Calculated properties

GGA-PBE run on CGe₂Si₂Ta [P3m1] finished: electronic density of states near the Fermi level (within about 0.2 eV) = 0.340 states/eV per atom
AM05 run on AsFeMn [P-62m] finished: electronic density of states near the Fermi level (within about 0.2 eV) = 0.596 states/eV per atom, degree of spin polarisation around EF = -38.02 %, largest local magnetic moment (spin contribution) = 2.969 Bohr magnetons [experiment: AsFeMn (Cu2Sb type, P4/nmm): ordered moment = 3.6 μB (for Mn, M(II) site, mainly Mn)]
r2SCAN+D3(BJ) run on AlB5N6 [P-6m2] finished: computed energy gap = 3.0 eV
GFN1-xTB (tight binding) run on CoNiSi2 [Pmn21] finished: mean atomic volume = 13 A^3/atom